Computed values

formula	symmetry	functional	density of states at the Fermi energy including spin-orbit interaction [per eV per atom]
Ag₈TeSe₆	Pmn2₁, #31	DFT-r2SCAN	0.012